glassy InGaZnO4, In atom (neighbours O at 2.09, 2.09, 2.21 and 2.27 Å; nearest metal In at 3.10 Å; 1.9 Å from the defect) with the most spin in its sphere at an O vacancy (charge +1; the missing O was bonded to 2 In and 1 Zn; nearest metals In at 1.9 Å, In at 2.2 Å, Zn at 2.5 Å, Ga at 3.4 Å and Ga at 3.6 Å)
functional: r²SCAN
remark: a learned potential made the glass; this form is never the stable one in HSE06
net s spin on the atom (in its PAW sphere): 0.116 electrons
net p spin on the atom (in its PAW sphere): 0.072 electrons
net d spin on the atom (in its PAW sphere): 0.002 electrons